Sc3ZrAl2 intermetallic (P4/mmm, #123) by r2SCAN => calculated band-gap energy 0.00 eV
Ba1 O3 Si1 (P212121, #19) by HSE06 => calculated band-gap energy 6.38 eV
La2InGa2 (Cmmm) by r2SCAN => calculated band-gap energy 0.00 eV
CuCo2O4 (copper cobalt oxide) (I41/amd, #141) by r2SCAN+U => calculated band-gap energy 1.30 eV; vs lab value: CuCo2O4 (spinel, Fd-3m): optical gap 1.38 eV (powder, direct transition, 32 nm crystallites, diffuse reflectance)
Bi1 Cl2 K1 O4 S1 (P212121, #19) by HSE06 => calculated band-gap energy 5.32 eV
Am2CmN3 (P-3m1, #164) by HSE06 => calculated band-gap energy 0.00 eV
PbYGaCl6 (P42nm) by HSE06 => calculated band-gap energy 4.03 eV
Pb5Zr3Ti2O15 (lead zirconium titanium oxide) (R3m, #160) by HSE06 => calculated band-gap energy 3.88 eV
YbZr4S8 (R-3m) by r2SCAN => calculated band-gap energy 0.00 eV
LiEuSb (lithium europium antimonide) (Pnma, #62) by HSE06 => calculated band-gap energy 0.25 eV
Ni4Al3Si (nickel aluminum silicide) (P4/mmm, #123) by r2SCAN => calculated band-gap energy 0.00 eV
Ge3 H2 K3 O10 Tb1 (Pnma, #62) by r2SCAN (remark: 4f levels left out) => calculated band-gap energy 4.51 eV
BaSrPd4Sn2 intermetallic (P-6m2, #187) by r2SCAN => calculated band-gap energy 0.00 eV
C9H13NO3 (P21) by r2SCAN+rVV10 => calculated band-gap energy 3.78 eV
LaCeBeN3 (P21/m) by HSE06 => calculated band-gap energy 1.44 eV
Ni14RhCu intermetallic (Amm2, #38) by HSE06 => calculated band-gap energy 0.00 eV